When Y₄InGaN₂ [P-6m2] is calculated with r²SCAN, the formation energy is -1.20 eV/atom. We ran GGA-PBEsol on Mn₂Pd₄InPb [R-3m] and found that its formation energy is -0.24 eV/atom. We ran SevenNet-l3i5 (machine-learned potential) on Sr2Ni4CuSb3 [P-4m2] and found that its formation energy is -0.45 eV/atom. When RhAl3 [P63/mmc] is calculated with r²SCAN, the formation energy is -0.70 eV/atom. When ScPd₂Cd [Fm-3m] is calculated with revTPSS, the formation energy is -0.71 eV/atom. When AgAuZnSiS₄ [I-4] is calculated with GGA-PBEsol, the formation energy is -0.41 eV/atom. We ran GGA-PBEsol on Hg3BeSTe3 [R3m] and found that its formation energy is -0.13 eV/atom. We ran r²SCAN on Hf2Mo [C2/m] and found that its formation energy is -0.05 eV/atom. When Zn4SeSTe2 [I-4] is calculated with r²SCAN, the formation energy is -0.71 eV/atom. When CsKGe₂P₂ [P3m1] is calculated with PET-OMat-S (machine-learned potential), the formation energy is -0.27 eV/atom. When Ti2W2N3 [I4/mmm] is calculated with LAK (remark: doubtful: it includes the strain energy of another functional's geometry), the formation energy is -0.95 eV/atom. When Cd₇PbS₇Se [R3m] is calculated with r²SCAN, the formation energy is -0.74 eV/atom.